First-principles data

At the r²SCAN level, PtCo3Ge4 [Pm, monoclinic] shows a mean nearest-neighbour (NN) distance of cobalt for a coordination number of 10 of 2.589 Å. At the r²SCAN level, FeCo3Rh4As8 [Cm, monoclinic] shows a mean nearest-neighbour (NN) distance of cobalt for a coordination number of 10 of 2.632 Å and a mean nearest-neighbour (NN) distance of iron for a coordination number of 10 of 2.623 Å.